Rb2K2O(NO2)2 [Immm]
functional: r2SCAN
linear pressure coefficient of Eg: -117 meV/GPa
calculated ∂Eg/∂(ln V): 2.31 eV
calculated V(∂Eg^dir/∂V): 1.85 eV
bulk modulus B: 19.8 GPa

Mg2RuH4 (magnesium ruthenium hydride) [Cmcm]
functional: r2SCAN
linear pressure coefficient of Eg: -0.5 meV/GPa
calculated ∂Eg/∂(ln V): 0.04 eV
calculated V(∂Eg^dir/∂V): -0.94 eV
bulk modulus B: 69.9 GPa